Simulation summary

With r2SCAN+rVV10, we obtain for RuAl (100) (Pm-3m) on top of B₆O (10-11) (R-3m) (remark: this method failed a lab check: work of separation) a work of separation of 3.66 J/m².